## SrPtAgGa2 in P4/nmm, no. 129
PET-OMat-S (machine-learned potential) results
second-order elastic constant C44: 21.61 GPa
Poisson's ratio (Voigt–Reuss–Hill average): 0.399
longitudinal wave velocity of the polycrystalline aggregate: 3.367 km s⁻¹
polycrystalline transverse sound velocity: 1.380 km s⁻¹
Θ_D (elastic): 167.6 K

## HfTi3Ni3Si5 in Pm, no. 6, neutral silicon-on-titanium antisite (SiTi) (next to 3 Ni, 7 Si and 2 Ti), 24-atom cell
HISS results
remark: doubtful: a label or description may not fit the structure that was computed
density of states N(E) averaged over approximately E_F ± 0.4 eV: 0.369 states/eV per atom

## Mo7Ag in C2/m, no. 12, silver-site zinc (ZnAg), 1 in 4
r2SCAN results
energy of substitution: -1.37 eV

## Ir8Co in I4/mmm, (100) surface, 16.1 Å film
PBEsol results
vacuum work function: 4.98 eV

## K4Au2PBi in Amm2
r2SCAN results
V/N: 32.2 Å^3/atom

## Ti2TaRu4Al in R3m, no. 160, neutral tantalum vacancy (VTa), 32-atom cell, from the pure elements
PBEsol results
formation energy E_f: 4.59 eV

## HfZrSe3Te in C2/m, no. 12, nanosheet, 1 layer
HSE06+D3 results
mean distance to the closest neighbouring atom: 2.703 Å
distance between the outermost atomic planes: 3.711 Å
lattice parameter a: 7.629 Å
unit-cell parameter b: 13.20 Å

## LiLaGe2 in Pnma, no. 62, neutral germanium vacancy (VGe) (4-fold site), 32-atom cell
AM05 results
density of states N(E) averaged over approximately E_F ± 0.4 eV: 0.335 states/eV per atom